Formula  Case  Theory  Remark  Mean energy of the majority-spin Pb s level in the conduction band (above the valence band edge) [eV]  Bottom of the majority-spin Pb s level in the conduction band (above the valence band edge) [eV]  Top of the majority-spin Pb s level in the conduction band (above the valence band edge) [eV]  Filling of the majority-spin Pb s level in the conduction band [%]  Share on Pb of the majority-spin Pb s level in the conduction band [%]
Pb-substituted In2O3 (Ia-3, 6.25% of the In sublattice, dopant concentration 1.9×10²¹ cm⁻³)  dopants: neutral and periodic, site neighbors: 6 O, lattice: undoped r2SCAN, site symmetry: 2, SOC: off  LAK on r2SCAN geometries  not checked against measurements; another form is close in energy, and other methods may prefer it; its carriers are neither clearly free nor bound  2.31  1.99  2.41  82  33